First-principles data

formula  symmetry  functional  remark  enthalpy of formation [eV per atom]
I8BrCl3  P1  PBEsol+D3(BJ)  doubtful: it includes the strain energy of another functional's geometry  -0.54
MoVW2  F-43m  HSE06  -  -0.11
Cu2MnZrS4  Fmm2  BEEF-vdW  -  -0.84
CdPb3Sn2Se4Te2  C2  PET-OMat-S (machine-learned potential)  -  -0.44
HfTiMoPt  I4/mmm  PBEsol  -  -0.60
ordered AgZnInTe0.5Se2.5  P1  HSE06  -  -0.61
Al2LaZn3  P6/mmm  LDA  -  -0.28
TaVN  P-3m1  HSE06  doubtful: it includes the strain energy of another functional's geometry  -0.89